Calculated properties

Calculations on substitutional N on a threefold-coordinated Ge site with three Ge neighbors near the GeO2/Ge(001) interface (located in Ge, interface 2 at a distance of 1.4 Å) with TASK (remark: one site in one model; shallow levels aren't counted) yield an equilibrium trap charge state with E_F at E_v of Ge of 0.00 e and an equilibrium charge state at E_F = E_C in Ge of -2 e.